Calculations on zincblende silicon carbide with r²SCAN+rVV10 (remark: doubtful: it includes the strain energy of another functional's geometry) yield a ΔE (vs. P63mc phase) of -0.61 meV/atom.